DFT results

compound, space group, functional, result
Cs₃SbSe₄, "I-43m, no. 217", r2SCAN+rVV10, cell volume per atom 39.6 Å3/atom
SrBe2Br6, C2/m, r²SCAN, static dielectric constant ε_0 7.2